First-principles data

1. GeBiSb3Se7 (P3m1), Ti substituting for Sb (site 2 of 3), 1 in 12: r²SCAN+rVV10 lattice parameter a 4.033 Å, c-axis lattice parameter 22.56 Å, avg. dopant–NN distance (6 neighbors) 2.674 Å, volumetric strain based on volume per atom -0.533 %
2. Li$_{2}$VAlO$_{4}$, (100) thin film, thickness t ≈ 10 Å (ordered-cell indices): DFT (PBEsol) lattice parameter a 5.899 Å, lattice parameter b 6.510 Å, average distance from each atom to its closest neighbor 1.853 Å, vertical distance between the top and bottom atoms 8.354 Å
3. copper indium oxide (C2/m), biaxially strained by +0.75% in the (11$\bar{2}$0) plane: DFT (PBEsol) lattice parameter a 5.774 Å, lattice parameter b 3.283 Å, c-axis lattice parameter 6.107 Å
4. SnGe$_{2}$N$_{4}$ (Cc): DFT (PBE) lattice parameter a 7.004 Å, lattice parameter b 10.16 Å, c-axis lattice parameter 6.123 Å
5. InGa$_{4}$P$_{5}$ (Cm): r2SCAN meta-GGA lattice parameter a 12.98 Å, lattice parameter b 3.910 Å, c-axis lattice parameter 9.599 Å, mass per unit volume 4.291 g/cm3, average distance from each atom to its closest neighbor 2.375 Å, β (conventional cell) 119.4 °
6. TiSiGe (P2/c): DFT (PBEsol) lattice parameter a 6.007 Å, lattice parameter b 4.873 Å, c-axis lattice parameter 6.001 Å
7. In$_{2}$Ga$_{2}$SSe$_{3}$ (P3m1), Cd-on-Ga substitution (next to 1 Ga and 3 Se), 25% Cd-doped: PBE+D3(BJ) lattice parameter a 3.882 Å, c-axis lattice parameter 16.18 Å, avg. dopant–NN distance (4 neighbors) 2.614 Å, volumetric strain based on volume per atom 1.167 %
8. Hf2CN (R-3m), W substituting for Hf, 1 in 14: r2SCAN meta-GGA lattice parameter a 3.223 Å, c-axis lattice parameter 15.81 Å, avg. dopant–NN distance (6 neighbors) 2.283 Å, volumetric strain based on volume per atom -1.023 %